{"formula": "As4BeSi2Zn", "sg": "No. 5", "xc": "hybrid DFT (HSE06)", "energy of formation [eV/atom]": -0.28}